DFT results

compound; space group; system; theory; remark; result
cubic BAs; -; V_As, charge state +1, free-carrier scattering neglected, defect concentration 1 × 10²⁰ cm⁻³; r2SCAN + T-matrix and Boltzmann transport; "this method missed its lab check on dopants that give free carriers; a lower structure may have been missed; this charge state may not be the stable one"; "κL (300 K, boundary MFP 20 nm) 15.4 W/mK; κL (300 K, boundary MFP 100 nm) 31.9 W/mK; κL (300 K, boundary MFP 1000 nm) 51.5 W/mK"
monoclinic HfO2; P21/c; Si on Hf's site, charge -2, no free-carrier scattering, 1e20 defects/cm³, averaged over directions; PBEsol (partly with r2SCAN force constants) + T-matrix and Boltzmann transport; "the same calculation in r2SCAN missed its lab check on dopants that give free carriers; the defect's scattering is probably a little low; the host's anharmonic force constants fit less well than usual"; phonon thermal conductivity at 300 K with defect-induced force-constant changes but no mass difference 10.4 W/mK
C; No. 227; substitutional La (La_C), -1 charge state, excluding phonon scattering by free carriers; PBEsol (partly with r2SCAN force constants) + T-matrix and Boltzmann transport; "the same calculation in r2SCAN missed its lab check on dopants that give free carriers; rough, as it's largely extrapolated to long waves; from a small supercell, whose images affect the defect strongly"; lattice thermal conductivity at 300 K for a defect concentration of 1 × 10²¹ cm⁻³ 76.2 W/mK
alpha-Al2O3; No. 167; S at the O position (S_O), neutral, defect concentration 1 × 10²⁰ cm⁻³; HSE06 (partly with r2SCAN force constants) + T-matrix and Boltzmann transport; the same calculation in r2SCAN missed its lab check; "κL (⊥ c, 300 K) 31.5 W/mK; lattice contribution to the thermal conductivity in the c direction at 300 K 32.9 W/mK"
3C-SiC; No. 216; O interstitial (O_i), zero net charge; r2SCAN + T-matrix and Boltzmann transport; "this method missed its lab check; rough, as an atom is too loosely held to be harmonic"; "lattice contribution to the thermal conductivity at 300 K with 1 × 10¹⁷ defects per cm³ 504 W/mK; κL at 300 K with 1 × 10¹⁸ defects/cm³ 497 W/mK; 300 K lattice thermal conductivity at a defect density of 1E19 cm-3 439 W/mK; lattice thermal conductivity (LTC) with 1 × 10^20 defects/cm^3 at T = 300 K 260 W/mK; lattice thermal conductivity at 300 K for a defect concentration of 1 × 10²¹ cm⁻³ 88.6 W/mK"
wurtzite GaN; P63mc; As on Ga's site, charge +2, no free-carrier scattering, 1e20 defects/cm³, averaged over directions; HSE06 (partly with r2SCAN force constants) + T-matrix and Boltzmann transport; "the same calculation in r2SCAN missed its lab check on dopants that give free carriers; the defect's scattering is probably a little low"; phonon thermal conductivity at 300 K with defect-induced force-constant changes but no mass difference 176 W/mK
wurtzite AlN; -; Li interstitial (Li_i), q = +1, defect density 1×10²⁰ cm⁻³, without phonon-carrier scattering, orientational average; PBEsol (partly with r2SCAN force constants) + T-matrix and Boltzmann transport; "the same calculation in r2SCAN missed its lab check on dopants that give free carriers; the defect's scattering is probably a little low"; "κL (300 K, boundary MFP 20 nm) 29.4 W/mK; κL (300 K, boundary MFP 100 nm) 68.0 W/mK; κL (300 K, boundary MFP 1000 nm) 137 W/mK"
zinc-blende InAs; -; V_In, charge state -3, free-carrier scattering neglected, defect concentration 1 × 10²⁰ cm⁻³; PBEsol (partly with r2SCAN force constants) + T-matrix and Boltzmann transport; "the same calculation in r2SCAN missed its lab check on dopants that give free carriers; the defect's scattering is probably a little low; from a small supercell, whose images affect the defect strongly; the host's gap nearly or wholly closes in this functional; a lower structure may have been missed; this charge state may not be the stable one"; "κL (300 K, boundary MFP 20 nm) 1.91 W/mK; κL (300 K, boundary MFP 100 nm) 2.92 W/mK; κL (300 K, boundary MFP 1000 nm) 4.47 W/mK"